First-principles data

LC-ωPBE-D3(BJ)/SMD//B3LYP-D4 predicts that the aqueous cleavage of the Si-O bond of Si(OSiH3)F2-OSiH3 (a cluster model of SiO2) by NH2OH (by its O) (3 further explicit waters, etchant at 1 mol/L, an alternative to the lowest path found, associative path) (remark: this method missed its lab check) has a Gibbs free energy barrier at 25 °C (largest rise from the reactants or any preceding minimum) of 46.5 kJ mol⁻¹.

ωB97M-V/SMD//B3LYP-D4 gives aqueous-phase scission of the silicon–germanium bond in SiH(SiH₃)₂-GeH₃ (a molecular model for SiGe) by the F⁻ ion (3 additional explicit water molecules, 1 M etchant, associative mechanism) (remark: this method missed its lab check; ωB97M-V's barriers for Ge and SiGe are far above those from measured etch rates) a Gibbs free energy barrier at 25 °C (largest rise from the reactants or any preceding minimum) of 93.1 kJ mol⁻¹, a lg(k/s⁻¹) per bond from Eyring theory at 25 °C and c(etchant) = 1 mol/L of -3.5 and a decimal logarithm of the second-order Eyring rate coefficient per bond in dm³ mol⁻¹ s⁻¹ at 25 °C and infinite dilution of -3.5.

LC-ωPBE-D3(BJ)/SMD//B3LYP-D4 predicts that Si-O bond breaking by HF in the water-solvated Si(CH₃)₃-OSiH₃ cluster model of a low-permittivity organosilicate (3 additional explicit water molecules, 1 M etchant, associative mechanism) (remark: this method missed its lab check) has a Gibbs free energy barrier at 25 °C (largest rise from the reactants or any preceding minimum) of 111.0 kJ mol⁻¹ and a lg(k/s⁻¹) per bond from Eyring theory at 25 °C and c(etchant) = 1 mol/L of -6.7.

ωB97M-V/C-PCM//B3LYP-D4 predicts that the rupture of the Si–Cl bond on acid (H₃O⁺) hydrolysis of SiCl₃-Cl in water (3 additional explicit water molecules, 1 M etchant, associative mechanism) (remark: this method missed its lab check; probably too high, as the hydronium must stay beside the bond) has a Gibbs free energy barrier at 25 °C (largest rise from the reactants or any preceding minimum) of 102.1 kJ mol⁻¹ and a lg(k/s⁻¹) per bond from Eyring theory at 25 °C and c(etchant) = 1 mol/L of -5.1.